PBEsol gives PdNiSi2 [P2_1/m, no. 11] a lattice constant a of 5.321 Å, a lattice constant b of 3.416 Å, a lattice constant c of 5.824 Å, a density of 6.941 g/cm³, a mean distance to the nearest neighbour of 2.327 Å and a β of the conventional cell of 90.47 °. PBEsol gives Al replacing Ni (next to 3 As and 3 Se) in Ni4As3Se5 [R3, no. 146] (on 1 of 8 sublattice sites) a lattice constant a of 8.267 Å, a lattice constant c of 10.14 Å, a mean distance from the doped site to its 6 nearest neighbours of 2.541 Å and a change in volume per atom of 2.716 %. PBE gives CdZnIn4O8 [F-43m, no. 216] a lattice constant a of 9.201 Å. PBEsol gives In2CdSnO4 [Pmm2, no. 25] a lattice constant a of 3.570 Å, a lattice constant b of 7.642 Å and a lattice constant c of 4.728 Å. r2SCAN gives Zr replacing Hf in Hf2Pd [I4/mmm, no. 139] (10% Zr-doped) a lattice constant a of 3.271 Å, a lattice constant c of 10.80 Å, a mean distance from the doped site to its 14 nearest neighbours of 3.146 Å and a change in volume per atom of 0.475 %. PBEsol gives Sb replacing Te (next to 1 Li, 2 Sc and 1 Te) in LiScTe4 [P2_1/c, no. 14] (on 1 of 16 sublattice sites) a lattice constant a of 6.908 Å, a lattice constant b of 6.974 Å, a lattice constant c of 6.955 Å, a mean distance from the doped site to its 4 nearest neighbours of 2.904 Å and a change in volume per atom of 0.002 %. PBEsol gives TaW2Ge2Si4 [Cm, no. 8] a lattice constant a of 12.24 Å, a lattice constant b of 4.605 Å, a lattice constant c of 4.636 Å, a density of 10.45 g/cm³, a mean distance to the nearest neighbour of 2.642 Å and a β of the conventional cell of 101.3 °. PBE gives Pt5Pd2NiSi8 [Pm, no. 6] a lattice constant a of 5.994 Å, a lattice constant b of 3.570 Å, a lattice constant c of 11.16 Å and a β of the conventional cell of 90.02 °. PBE predicts that C replacing N in wurtzite InN [P6_3mc, no. 186] (on 1 of 18 sublattice sites) has a lattice constant a of 3.582 Å, a lattice constant c of 5.811 Å, a mean distance from the doped site to its 4 nearest neighbours of 2.188 Å and a change in volume per atom of 0.477 %. PBE gives Cs2Tl2Cl3F3 [R3m] a lattice constant a of 7.472 Å and a lattice constant c of 18.14 Å. PBE predicts that Mg replacing In in InAlPSb [P3m1, no. 156] (25% Mg-doped) has a lattice constant a of 4.151 Å, a lattice constant c of 7.265 Å, a mean distance from the doped site to its 4 nearest neighbours of 2.666 Å and a change in volume per atom of -3.016 %. PBEsol predicts that As substituting for C (site 6 of 6) in TiSiC2 [P3m1] (1 in 24) has a lattice constant a of 3.193 Å, a lattice constant c of 16.12 Å, a mean distance from the doped site to its 4 nearest neighbours of 2.299 Å and a change in volume per atom of 2.544 %. PBE gives Sb replacing Ge in SnGe [P6_3mc, no. 186] (12.5% Sb-doped) a lattice constant a of 4.426 Å, a lattice constant c of 7.286 Å, a mean distance from the doped site to its 4 nearest neighbours of 2.885 Å and a change in volume per atom of 3.512 %. PBE+D3(BJ) predicts that MoWS4 [P-6m2] (under -1% of biaxial strain in the (0001) plane) has a lattice constant a of 3.119 Å and a lattice constant c of 12.14 Å. PBEsol gives a substitutional Ag impurity in hcp Mg [P6_3/mmc, no. 194] (6.25% Ag-doped) a lattice constant a of 3.141 Å, a lattice constant c of 5.076 Å, a mean distance from the doped site to its 12 nearest neighbours of 3.078 Å and a change in volume per atom of -3.617 %. PBE gives F replacing O (4-fold site) in Sc2ZnGeO6 [R3, no. 146] (16.7% F-doped) a lattice constant a of 5.315 Å and a mean distance from the doped site to its 4 nearest neighbours of 2.311 Å.